Calculated properties

H-terminated Si(001)-(2×1), gain peak (mostly the symmetric B-H stretch of BH2 bonded to Ge and Si) in the infrared difference spectrum (after less before, reacting groups only, field normal to the surface, 20 cm-1 line width) of the step BH3(g) + H* → BH2* + H2(g) (at a surface Ge atom next to Si), supercell cross-section 2.4 nm² by r²SCAN+rVV10 (remark: not checked against measurements; the product may have lower forms) → per-cell gain in infrared absorption intensity, given as that of one equally tall line 3.7 km/mol